Compound; System; Functional; Remark; Result
α-cristobalite SiO2(101) with 4.9 single silanols per nm²; reaction O-H* + TiF4 → O-TiF3* + HF (first ligand exchange), 1.63 nm² cell; r2SCAN+rVV10; not checked against measurements; "adsorption energy E_ads of the reactant (negative = exothermic) -1.09 eV; ΔE_rxn (separated reactants → separated products) -0.07 eV; energy of reaction ΔE_r at the most favourable site studied (reactants and products both separated) -0.18 eV; E(adsorbed products before desorption) − E(separated reactants) -0.86 eV; energy cost of releasing the product molecule from the surface into the gas phase 0.80 eV"
slab of Si(111) whose top-layer atoms are each capped with one H; etch step (*Si)SiHF2 + H2O(g) → *SiH + SiHF2(OH)(g) (H2O breaking the last Si-Si back bond), 1.15 nm² slab model; RPBE//r2SCAN+rVV10; not checked against measurements; "adsorption energy E_ads before reaction (negative = exothermic) 0.03 eV; ΔE (separated reactants → separated products) -1.07 eV; ΔE_rxn from isolated reactants to adsorbed products (before desorption) -0.96 eV; energy required to desorb the volatile reaction product -0.11 eV"